First-principles data

LDA+U predicts that HfTiV2O8 (space group Pm, No. 6) (remark: doubtful: it includes the strain energy of another functional's geometry) has a mixing energy relative to TiVO4 and HfVO4 in the Pmc21 structure of -1.096 meV atom⁻¹.